Crystal & Space group & Case & Functional & Remark & Surface energy γ relative to the bulk crystal and gas-phase H2 [J m⁻²] \\
\hline
germanium (Ge) & - & (110) surface, 4.0 Å film, hydrogen-capped & RPBE & - & 0.329 \\
SnSi2Ge3 & P3m1 & (11-20) surface, 6.1 Å film, hydrogen-capped & DFT-PBEsol & - & 0.223 \\
4H-SiC & P63mc & (10-10) surface, 8.0 Å film, hydrogen-capped & DFT (LDA) & doubtful: it includes the strain energy of another functional's geometry & -0.154 \\
orthorhombic GeSi3 & Fmm2, orthorhombic & (100) surface, 9.7 Å film, hydrogen-capped & PET-OMAD-S (machine-learned potential) & - & 0.203 \\
SiGe & P3m1 & (11-20) surface, 4.0 Å film, hydrogen-capped & DFT (LDA) & doubtful: it includes the strain energy of another functional's geometry & 0.169 \\
rhombohedral SnSiGe2 & R3m, rhombohedral & (11-20) surface, 4.2 Å film, hydrogen-capped & MACE-MPA-0 (machine-learned potential) & - & 0.179 \\
diamond cubic Si & Fd-3m & (001) surface, 5.5 Å film, hydrogen-capped & vdW-DF-cx & doubtful: it includes the strain energy of another functional's geometry & 0.596 \\
cubic SnGe & F-43m, cubic & (110) surface, 8.6 Å film, hydrogen-capped & DFT-PBE & - & 0.330 \\